DFT results

Crystal  Case  Functional  Remark  ¹⁷⁷Hf Fermi contact hyperfine interaction [MHz]  Axial hyperfine constant b of hafnium-177 with A∥ = a + 2b [MHz]
m-hafnium dioxide  Vac_{Hf}–Vac_{O}, charge -3, spin 1/2, on the O site with 3 Hf at a mean 2.08 Å, about C1 symmetry, nucleus: Hf with 6 O at 2.03 to 2.23 Å, with the most spin  r²SCAN on HSE06 geometries  hardly checked against measurements for such a metal; the orbital term is left out, and may be large; the isotropic part lacks core polarization  262  13.9